formula & space group & system & theory & ħω_min of the three B normal modes (frozen host) [meV] & second-lowest of the three local vibrational mode energies of B (host atoms fixed) [meV] & highest vibrational mode energy ħω of B (host atoms fixed) [meV] \\
\hline
WN & Pm-3m & interstitial B, most stable site, B next to 6 W & r2SCAN meta-GGA & 95 & 95 & 95 \\
AlN₂Ti & #141 & one B atom captured by the N monovacancy, B next to 3 Ti and 3 Al & r2SCAN meta-GGA & 90 & 93 & 97 \\
Ta2N & P-31m & B trapped at a vacancy of N, the lowest of the inequivalent N sites, B next to 6 Ta & r2SCAN meta-GGA & 90 & 91 & 91 \\
Si₂Ti & #63 & B in an interstitial position (Bᵢ), most stable site, B next to 3 Si and 2 Ti & r2SCAN meta-GGA & 68 & 99 & 99 \\